Computed values

Task: estimate the HSE06 result for ordered Cd₀.₇₅Mg₀.₂₅Se₀.₇₅Te₀.₂₅ [P3m1].
Answer: theoretical lowest direct bandgap 1.640 eV

Q: What does PBEsol give for Pb2ZrSnO6 [P4mm] (-0.5% biaxial strain in the (110) plane)?
A: The theoretical lowest direct bandgap is 2.571 eV.

Task: estimate the PBEsol0 result for TaVO₅ [Pmn2₁] (+3% isotropic strain within the (100) plane).
Answer: theoretical lowest direct bandgap 4.140 eV

Q: What does HSE06 give for a sheet of PbSe?
A: The theoretical lowest direct bandgap is 1.824 eV.